First-principles data

The initial uptake of isopropoxodimethylaluminium after the inhibitor acetic acid (100 Pa; a layer with a one-molecule gap in each cell wherever it stays) on pair of bare Cu(111) and, as its reference, amorphous Al₂O₃ with 7.2 OH/nm² (precursor partial pressure 10 Pa) was studied in transition-state theory on optB88-vdW//r2SCAN+rVV10 (no better than guessing on published processes) (remark: r2SCAN+rVV10 missed its lab check on sticking probabilities; first steps on ideal surfaces, not a film's selectivity; one patch of a glass that a learned potential made; the slab has a lower form; this approach missed its lab check on selectivity; uptake on Al2O3 may be too low; uptake on Cu(111) may be too low), where its log10 of the uptake rate ratio of Cu(111) to Al₂O₃ at 250 °C equals 6.3 and its log10 of the uptake rate ratio of Cu(111) to Al₂O₃ at 350 °C equals 4.8.